At the r2SCAN+rVV10 level, an Zr atom adsorbed on free-standing graphene containing a divacancy with 4 N-for-C substitutions around its edge (at the relaxed adatom position) (remark: this method missed its lab check) shows a d_⊥ from the sheet mid-plane of 0.92 Å.